Calculated properties

Ga4SiGeS2 [I-4] | GAM | electron effective mass 0.08 m0
AuCuCoSn [#156], under an applied pressure of 15 GPa | vdW-DF3-opt1 | average volume per atom 15 Å3/atom